DFT results

| formula | symmetry | system | theory | remark | result |
|---|---|---|---|---|---|
| gaseous InCl3 | - | name: indium trichloride | binary-encounter-Bethe (BEB) theory on Hartree-Fock orbitals with an ωB97M-V threshold | not checked against measurements | total electron impact ionisation cross-section at 100 eV 12.2 Å²; total electron impact ionisation cross-section at 200 eV 9.76 Å²; total electron impact ionisation cross-section at 500 eV 5.81 Å²; total electron impact ionisation cross-section at 1000 eV 3.55 Å² |
| neutral loss of PH<sub>3</sub> on electron ionization of gaseous W(CO)<sub>2</sub>(PH<sub>3</sub>) (products: W(CO)<sub>2</sub>⁺ + PH<sub>3</sub> + 2 e⁻) | - | - | ωB97M-V//ωB97X-D3(BJ) | not checked against measurements; unsure, as CCSD(T) disagrees; a ground state's spin is unsure | reaction threshold energy from thermochemistry at 0 K 8.94 eV |
| *SiClI<sub>3</sub> → *SiI<sub>3</sub> + *Cl on the Ni/Si-terminated NiSi(111) facet | - | - | optB88-vdW//rev-vdW-DF2 | not checked against measurements | reaction energy E<sub>rxn</sub>, non-interacting separate adsorbates -1.71 eV |
| process TiFCl(g) + e⁻ → TiF(g) + Cl⁺(g) + 2e⁻ | - | - | r2SCAN-D4//ωB97X-D3(BJ) | not checked against measurements | reaction threshold energy from thermochemistry at 0 K 18.01 eV |
| thermal ALD of ruthenium on Ru(10-15) with RuCp(CO)2Et as the precursor and H<sub>2</sub>O as the co-reactant | - | doses: 10 Pa for 2 s then 100 Pa for 10 s, with 5 s purges | a mean-field microkinetic model on RPBE//rev-vdW-DF2 (worse than guessing on published processes) | this model missed its lab check; every site acts as a step edge in the model; the precursor already loosens a ligand as it lands; the model has no sink for the precursor's carbon, so any that stays limits growth | ALD window lower temperature limit, 50–400 °C scan 325 °C |
| tetragonal (P42/nmc) phase of HfO<sub>2</sub> doped with Al on 12.5% of cation sites, with 3.12% of the O sites vacant for charge compensation | - | unstressed, disorder represented by a single Hf<sub>28</sub>Al<sub>4</sub>O<sub>62</sub> quasirandom cell | DFT-PBEsol | not checked against measurements; the tetragonal cell is distorted, and is tetragonal only on average | calculated E<sub>g</sub> (counting any defect levels) 4.1 eV |
| gaseous ScMe2 | - | name: dimethylscandium | r2SCAN-D4//ωB97X-D3(BJ) | not checked against measurements | vertical IP 6.10 eV; adiabatic ionization potential 5.97 eV; EA (vertical) 0.68 eV; adiabatic electron affinity EA_ad 0.73 eV; anion VDE 0.74 eV |
| Cl at the Mo(110)/Si-terminated 3C-SiC(111) coincidence interface | - | solute occupying the most open Mo site, one per 0.84 nm², surface cells matched 6:5, rotated by 19.5°, SiC strained 2.3% and 0.2% | DFT (r2SCAN) | not checked against measurements; an idealized interface, with no sites tried inside the SiC | energy change on moving the solute from a substitutional site in bulk Mo to the segregation site -2.11 eV |
| monoclinic HfO2 | P21/c | Tc on Hf's site, in its lowest form at each charge | DFT (r2SCAN) | the supercell may bias an open shell's anisotropy; not checked against measurements | lowest eigenvalue of the elastic dipole tensor in charge state -1, with the Fermi level at the VBM (positive for lattice expansion) -4.8 eV; median eigenvalue of P<sub>ij</sub> for q = -1 and E<sub>F</sub> = E<sub>v</sub> (positive = lattice expansion) 1.8 eV; P<sub>max</sub>(q = -1, E<sub>F</sub> = E<sub>VBM</sub>), largest eigenvalue of the elastic dipole tensor (positive = expansion) 5.6 eV |
| imidazole adsorbed on bare β-Mo2N(001) | - | undissociated, 0.69 molecules/nm² | r2SCAN+rVV10 | the surface is metastable, as it has a lower form | minimum N-Mo distance between adsorbate N and surface Mo 2.14 Å; minimum C-Mo distance between adsorbate C and surface Mo 2.25 Å; minimum H-Mo distance between adsorbate H and surface Mo 2.07 Å; largest change in C-N bond length on adsorption 0.091 Å; largest C-C bond length change upon adsorption 0.080 Å; largest change in C-H bond length on adsorption 0.063 Å |
| otherwise bare Si(001)-2×1 | - | band of the Ge-Cl stretch of Cl bonded to Ge (one mode per cell) at the reacting site before the step Cl* + H* → HCl(g) (at neighbouring atoms of two dimers in one row (Ge-Cl and Ge-H)), supercell cross-section 2.4 nm² | rev-vdW-DF2 | - | average bond length for the stretching mode 2.225 Å |
| AlH2Cl adsorbed on Al-terminated RuAl(100) | - | - | rev-vdW-DF2 | - | nearest surface Ru distance from adsorbate Al 2.55 Å; shortest Al-Al bond length at the adsorbate/surface interface 2.56 Å; nearest surface Al distance from adsorbate H 1.80 Å; d(Al–Cl) in the adsorbate 2.15 Å; d(Al–H) in the adsorbate 1.73 Å |
| amorphous In-Zn oxide (In:Zn = 1:3) | - | Zn atom (bonded to 4 O; 2.40 Å from the defect) at interstitial H (charge -1; as H on metal; nearest metals In at 2.0 Å, In at 2.1 Å, Zn at 2.4 Å, Zn at 2.6 Å and Zn at 2.7 Å) | LAK on r2SCAN geometries | such values missed their lab check; a learned potential made the glass; usually not the lowest form at this charge | ⁶⁷Zn quadrupole coupling C_Q (eQV_zz/h) -25.5 MHz |
| breakdown of CCCCC already adsorbed on iridium (111) into CCCC* and adsorbed C | - | - | harmonic transition-state theory on r2SCAN+rVV10//rev-vdW-DF2 | the same calculation in rev-vdW-DF2 missed its lab check on barriers | lg(k<sub>fwd</sub>/s⁻¹) at 200 °C 0.6; lg(k<sub>fwd</sub>/s⁻¹) at 300 °C 2.7; lg(k<sub>fwd</sub>/s⁻¹) at 400 °C 4.1; 300 °C reverse rate constant per site at unit coverages, log10(k/s⁻¹) 0.3 |
| single H substituting for one O in amorphous Ga–Zn oxide of composition Ga:Zn = 1:1 | - | - | HSE06 (relaxed in HSE06) | a learned potential made the glass; not checked against measurements | SD over sites of the lowest one-hop barrier from H on a metal to a hydroxyl, charge state +1 0.27 eV; spread (1σ) over sites in the smallest single-hop diffusion barrier of H among the cations, charge state +1 0.81 eV |
| the second transition state in the aqueous cleavage of the Si-N bond of Si(NH2)3-N(SiH3)2 (a cluster model of silicon nitride) by water (helped by F⁻) | - | 3 further explicit waters, etchant at 1 mol/L, associative path; at this point: Si-N breaks and 2 H transfers | B3LYP-D4/C-PCM | - | Si–N distance to the leaving group 2.066 Å; magnitude of the imaginary vibrational frequency 153 cm-1 |
| Al(NH2)2⁻ formation by electron attachment to gas-phase AlCl(NH2)2 with loss of a neutral chlorine atom | - | - | ωB97M-V//ωB97X-D3(BJ) | not checked against measurements | reaction threshold energy from thermochemistry at 0 K 4.24 eV |
| polar orthorhombic (Pca21) ZrO2 with Gd on 6.25% of the cation sites and compensating vacancies on 1.56% of the O sites | - | (001) film at 0% biaxial strain, one quasi-random Zr30Gd2O63 cell | DFT (LDA) | not checked against measurements; 4f levels left out | calculated E<sub>g</sub> (counting any defect levels) 3.5 eV |
| Al<sub>2</sub>Cu | I4/mcm, tetragonal | substitutional molybdenum impurity at the aluminum site | DFT (r2SCAN) | not checked against measurements | relative formation energy of Mo (most stable site = 0) under extreme Cu-rich conditions, at which a native defect forms at no energy cost 0.00 eV; relative formation energy of Mo (most stable site = 0) under extreme Al-rich conditions, at which a native defect forms at no energy cost 0.19 eV; E<sub>f</sub> − E<sub>f</sub>,min for Mo sites at mid-range chemical potentials 0.00 eV |
| ferroelectric TaLiO<sub>3</sub> | - | substitutional silicon impurity at the tantalum site | r2SCAN with HSE06 band edges | this method missed its lab check | highest thermodynamically stable charge state 3 e; lower limit of the stable charge states -1 e |
| the gas-phase ion-pair formation e⁻ + InH(NEtMe) → In(NEtMe)⁺ + H⁻ + e⁻ | - | - | ωB97M-V//ωB97X-D3(BJ) | not checked against measurements | reaction threshold energy from thermochemistry at 0 K 7.14 eV |
| gas-phase dissociative electron attachment e⁻ + MnMe(CO) → Mn(CO) + CH3⁻ | - | - | CCSD(T)//ωB97X-D3(BJ) | not checked against measurements; spin-contaminated; a structure keeps a stray imaginary mode; a ligand is only loosely held, with no true bond | reaction threshold energy from thermochemistry at 0 K 1.80 eV |
| Al(CH<sub>3</sub>CH(CH<sub>2</sub>)CH<sub>3</sub>)F<sub>2</sub> fragment on the aluminum/Ir-terminated IrAl(110) surface | - | - | RPBE//rev-vdW-DF2 | the same calculation in rev-vdW-DF2 missed its lab check | energy of adsorption (negative = exothermic) -1.18 eV; E<sub>f</sub> (vs. Al(s), CH<sub>4</sub>(g), HF(g), H<sub>2</sub>(g)) -0.58 eV |
| non-crystalline Ga-Zn oxide of metal composition Ga:Zn = 1:5 | - | Zn atom (bonded to 4 O; 3.78 Å from the defect) at interstitial H (charge -1; as H on metal; nearest metals Zn at 1.7 Å, Zn at 1.8 Å, Zn at 2.6 Å, Zn at 3.3 Å and Zn at 3.3 Å) | DFT (r2SCAN) | not checked against measurements; a learned potential made the glass; usually not the lowest form at this charge; without the cell's charged background, about 0.2 eV higher per unit of positive charge; with the core hole its sign may differ | ΔE<sub>B</sub>(Zn 1s, initial state) with respect to the pristine-film Zn average 0.04 eV; Zn 1s binding energy shift in the initial-state approximation, relative to the same atom without the defect 0.02 eV |
| cyclo[CH(SiCl<sub>3</sub>)CHCHCHCH](ads) → Cp(ads) + SiCl<sub>3</sub>(ads) on the mixed Ru/Si-terminated (110) surface of CsCl-structured RuSi | - | - | RPBE//rev-vdW-DF2 | - | activation energy from the adsorbed reactant 2.31 eV; saddle-point energy with respect to the gaseous reactant 2.35 eV |
| InGaZnO<sub>4</sub> in a low-density amorphous state at 5.53 g/cm³ | - | O atom (bonded to 4 In; 3.35 Å from the defect) at an O vacancy holding one H (charge -1; as H on metal; the missing O was bonded to 2 In and 1 Zn; nearest metals In at 2.0 Å, In at 2.1 Å, Zn at 2.7 Å, Zn at 3.5 Å and In at 3.6 Å) | LAK on r2SCAN geometries | such values missed their lab check; a learned potential made the glass; it may ionize in a larger cell; metals trap two of the electrons, and in HSE06 such forms are almost never as stable as charge +1 | C_Q(¹⁷O) 2.52 MHz |
| gaseous 1-methylcyclopentadiene (MeCpH) | - | C atom (bonded to 3 H and C), isolated molecule | HSE06 ΔSCF on r2SCAN+rVV10 geometries | - | carbon 1s ionisation energy referred to the vacuum level and calibrated against one measured line 290.73 eV; C 1s chemical shift referenced to the carbon atom bonded to 4 H in the free CH<sub>4</sub> molecule -0.12 eV |
| Mg on Si's site in a stack of amorphous SiO2 between Ru(0001) electrodes with 1.1 more O per nm² | - | 2.8 Å from the electrode's outer plane at interface 1, at a site bonded to 4 O, 10.5×10¹³ per cm² | DFT (r2SCAN) | one site in one model | defect-to-electrode electron transfer (Bader charge analysis) -0.89; Mg–O bond length, the shortest bond of the Mg atom 1.86 Å; net Bader charge of the Mg atom 1.76 e |
| aqueous conversion of [Bi(C4H4O6)(H2O)5]⁺ (distorted pentagonal bipyramidal, singlet, ligand bound by 1 alcohol O and 1 carboxyl O, protonated at alcohol O and carboxyl O) to [Bi(C4H4O6)(H2O)4]⁺ (octahedral, singlet, ligand bound by 1 alcohol O and 1 carboxyl O, protonated at alcohol O and carboxyl O) | - | balanced by liquid water; ligand, in any protonation state: L-tartrate | ωB97M-V/SMD//B3LYP-D4 with no outer waters | not checked against measurements | change in standard Gibbs free energy at 25 °C -0.3 kJ mol⁻¹ |
| SiHF<sub>2</sub>(ads) on Rh(211) | - | - | rev-vdW-DF2 | some starts fell apart, so it may be short-lived | nearest surface Rh distance from adsorbate Si 2.30 Å; length of the longest F-Si bond within the adsorbed species 1.64 Å; d(Si–H) in the adsorbate 1.49 Å |
| Pb at the Σ9 (221)[1-10] symmetric tilt grain boundary in fcc Al | - | substituting on the most compressed Al site, one solute atom per 0.96 nm² | DFT (r2SCAN) | this method missed its lab check | energy change on moving the solute from a substitutional site in bulk Al to the segregation site -0.03 eV |
| W(110) (clean surface) | - | reaction HfCpCl3 → Hf(C5H5)Cl2* + Cl* (HfCpCl3 = trichloro(cyclopentadienyl)hafnium) at a full inhibitor layer of (dimethylamino)trimethylsilane (bound by SiMe3(NMe2) → SiC5H14N* + ½ H2; 2.0 per nm²), less one molecule per cell,, 1.48 nm² supercell, gas pressure 10 Pa | transition-state theory on optB88-vdW//r2SCAN+rVV10 | not checked against measurements; an upper limit; with estimated vibrations | log10 of the fraction of impinging molecules that react at 250 °C 0.0 |